Simulation summary

| crystal | symmetry | system | functional | remark | result |
|---|---|---|---|---|---|
| tetragonal BaTiO3 | P4mm, No. 99 | iron replacing titanium (FeTi) | r2SCAN with HSE06 band edges | further charges may be stable; By its imaginary polar vibration the perfect crystal would distort at 0 K, and these numbers are for the undistorted form | ε(+/-) − Ev 1.13 eV; Ec − ε(+/-) 2.18 eV; ε(-/2-) − Ev 2.76 eV; Ec − ε(-/2-) 0.55 eV |
| triclinic silver zinc gallium sulfide AgZn3GaS5 | P1, No. 1 | zinc vacancy (VZn), on the 1a site, fractional coordinates 0.01, 0.79, 0.41 | DFT-HSE06 | further charges may be stable | ε(2+/0) − Ev 0.23 eV; Ec − ε(2+/0) 2.63 eV; ε(0/2-) − Ev 0.93 eV; Ec − ε(0/2-) 1.92 eV |
| ZnGeO3 ilmenite | - | zinc self-interstitial (Zn_i) | DFT-HSE06 | further charges may be stable | ε(2+/+) − Ev 4.35 eV; Ec − ε(2+/+) 0.07 eV; ε(+/0) − Ev 4.40 eV; Ec − ε(+/0) 0.02 eV |
| tetragonal mercury beryllium selenide HgBeSe2 | I-42d, No. 122 | aluminum replacing beryllium (AlBe) | DD-RSH-CAM | - | ε(+/0) − Ev 2.17 eV; Ec − ε(+/0) 0.00 eV |
| orthorhombic MgSnAsP | I212121, No. 24 | phosphorus vacancy (VP) | r2SCAN+rVV10 with HSE06 band edges | - | ε(+/0) − Ev 0.65 eV; Ec − ε(+/0) 1.06 eV; ε(0/-) − Ev 0.89 eV; Ec − ε(0/-) 0.83 eV |
| hexagonal tungsten sulfide WS2 | P-6m2, No. 187 | phosphorus replacing sulfur (PS), Wyckoff site 2h, x = 1/3, y = 2/3, z = 0.08 | r2SCAN+rVV10 with HSE06 band edges | - | ε(0/-) − Ev 0.12 eV; Ec − ε(0/-) 1.56 eV |
| ZrSnS3 | Pnma | Al on Zr's site | DFT-HSE06 | further charges may be stable | ε(+/-) − Ev 0.08 eV; Ec − ε(+/-) 1.45 eV |
| orthorhombic BiSbSe3 | - | antimony vacancy (VSb) | r2SCAN+rVV10 with HSE06 band edges | further charges may be stable | ε(+/3-) − Ev 0.66 eV; Ec − ε(+/3-) 0.68 eV |
| cubic magnesium cadmium selenide MgCd3Se4 | P-43m, No. 215 | selenium-on-cadmium antisite (SeCd) | r2SCAN+rVV10 with HSE06 band edges | - | ε(-/2-) − Ev 1.86 eV; Ec − ε(-/2-) 0.17 eV |
| monoclinic Y2O3 | - | oxygen vacancy (VO), Wyckoff 4i, at 0.03 0 0.66 in direct coordinates | DD-RSH-CAM | further charges may be stable | ε(2+/+) − Ev 4.65 eV; Ec − ε(2+/+) 2.28 eV; ε(+/0) − Ev 5.13 eV; Ec − ε(+/0) 1.79 eV; ε(0/-) − Ev 6.10 eV; Ec − ε(0/-) 0.82 eV |
| monoclinic platinum tin sulfide Pt2SnS6 | C2/m, No. 12 | hydrogen interstitial (H_i) | DFT-HSE06 | - | ε(+/0) − Ev 1.30 eV; Ec − ε(+/0) 0.63 eV; ε(0/-) − Ev 1.36 eV; Ec − ε(0/-) 0.57 eV |
| Ca3Ga2N4 | C2/c | Si on Ga's site | DFT-HSE06 | further charges may be stable | ε(+/-) − Ev 3.12 eV; Ec − ε(+/-) 0.06 eV |